Calculated properties

Calculations on a S-for-C substitution neighboring a Si vacancy in 4H-SiC (4H polytype, charge +1, spin 3/2, on the hexagonal site of Si and the quasi-cubic site of C, about Cs symmetry, nucleus: Si with 4 C at 1.85 to 1.89 Å, 1.85 Å from the atom with the most spin, mean of 2 alike) with DD-PBE0 on HSE06 geometries (remark: a state with opposed spins is lower; the ground state is unsure) yield a Voronoi atomic spin population ρ of 0.013 electrons.
With HSE06, we obtain for a La-for-Hf substitution neighboring a Nb-for-Hf substitution in monoclinic HfO2 (charge +2, spin 1, about C1 symmetry, nucleus: Nb with 7 O at 1.87 to 2.27 Å, part of the defect, 7.77 Å from the atom with the most spin) a Voronoi atomic spin population ρ of 0.000 electrons.
Calculations on Pt on Zr's site in monoclinic ZrO2 (space group P21/c) (charge +2, spin 1, about C1 symmetry, nucleus: Zr with 7 O at 2.05 to 2.28 Å, 3.72 Å from the atom with the most spin) with PBEsol on HSE06 geometries (remark: a lower, rearranged state exists) yield a Voronoi atomic spin population ρ of 0.001 electrons.
With PBEsol on HSE06 geometries, we obtain for Au at a substitutional site neighboring a vanadium interstitial in diamond cubic Si (charge 0, spin 1, about C3v symmetry, nucleus: Si with 4 Si at 2.36 to 2.42 Å and 1 V at 2.74 Å, 2.74 Å from the atom with the most spin, mean of 3 alike) a Voronoi atomic spin population ρ of 0.072 electrons.
With DD-PBE0 on HSE06 geometries, we obtain for a Cr-for-Ga substitution in zinc-blende GaAs (space group No. 216) (charge 0, spin 3/2, about C3v symmetry, nucleus: Ga with 4 As at 2.45 to 2.47 Å, 3.99 Å from the atom with the most spin, mean of 6 alike) a Voronoi atomic spin population ρ of 0.002 electrons.
With DD-PBE0 on HSE06 geometries, we obtain for a Hg-for-Ga substitution in zinc-blende GaP (charge 0, spin 1/2, about Cs symmetry, nucleus: P with 3 Ga at 2.33 to 2.34 Å and 1 Hg at 2.54 Å, with the most spin) (remark: probably depends on the cell's size; sensitive to the k-mesh) a Voronoi atomic spin population ρ of 0.160 electrons.
Calculations on a F-for-O substitution neighboring a F-for-O substitution in ordered Hf0.5Zr0.5O2 (space group No. 7) (polar orthorhombic phase, Hf and Zr in alternate (001) planes, charge +1, spin 1/2, on the O site with 1 Hf and 2 Zr at a mean 2.11 Å and the O site with 2 Hf and 1 Zr at a mean 2.11 Å, about C1 symmetry, nucleus: F with 2 Hf at 2.14 to 2.28 Å and 1 Zr at 2.33 Å, part of the defect, 2.33 Å from the atom with the most spin) with r2SCAN on HSE06 geometries (remark: this charge is never the stable one) yield a Voronoi atomic spin population ρ of 0.009 electrons.
Calculations on a Fe-for-La substitution in hexagonal La2O3 (space group No. 164) (charge +1, spin 3, about Cs symmetry, nucleus: La with 7 O at 2.31 to 2.68 Å, 5.97 Å from the atom with the most spin) with r2SCAN on HSE06 geometries yield a Voronoi atomic spin population ρ of 0.011 electrons.